Simulation summary

- ordered W$_{0.75}$Mo$_{0.25}$O$_{3}$ (No. 107): PBEsol (remark: doubtful) mean electron effective mass 0.23 m_e
- Y$_{2}$InN$_{3}$ (No. 164), uniaxially strained by +1% along [0001]: GLLB-SC calculated band gap 2.1 eV